ThSmAs2S2 (Pmma, orthorhombic) by GGA-PBE -> crystal density 7.42 g/cc, density of states at the Fermi level 0.19 per eV per atom
AlHfIr2 (I4/mmm, tetragonal) by r2SCAN meta-GGA -> crystal density 15.75 g/cc, E_compound − E_competing phases -22 meV/atom, crystal binding energy relative to isolated atoms 7.12 eV atom⁻¹, density of states at the Fermi level 0.18 per eV per atom
ThBa2S6 (P4_2/nmc, tetragonal) by GGA-PBE -> crystal density 4.69 g/cc, E_compound − E_competing phases -6 meV/atom, crystal binding energy relative to isolated atoms 4.84 eV atom⁻¹
VMoO2F4 (I4/m) by r²SCAN+rVV10 -> crystal density 3.90 g/cc, E_compound − E_competing phases 88 meV/atom, crystal binding energy relative to isolated atoms 5.27 eV atom⁻¹, density of states at the Fermi level 0.16 per eV per atom
lead(II) selenide (R-3, rhombohedral) by GGA-PBE -> crystal density 6.94 g/cc, E_compound − E_competing phases 102 meV/atom, crystal binding energy relative to isolated atoms 3.25 eV atom⁻¹ [measured: PbSe (Fm-3m): cohesive energy 523 kJ/mol (heats of formation); PbSe (clausthalite, cubic, Fm-3m): density 8.1 g/cm³ (single crystal)]
CaPdSn (Pnma) by r2SCAN meta-GGA -> crystal density 6.48 g/cc, E_compound − E_competing phases -42 meV/atom, crystal binding energy relative to isolated atoms 3.99 eV atom⁻¹, density of states at the Fermi level 0.37 per eV per atom
ThY2S4 (Cmmm, orthorhombic) by r2SCAN meta-GGA -> crystal density 5.18 g/cc, E_compound − E_competing phases 106 meV/atom, crystal binding energy relative to isolated atoms 5.94 eV atom⁻¹, density of states at the Fermi level 0.40 per eV per atom
Ti3Fe5O12 (P1, triclinic) by r²SCAN+U -> crystal density 4.85 g/cc, E_compound − E_competing phases 27 meV/atom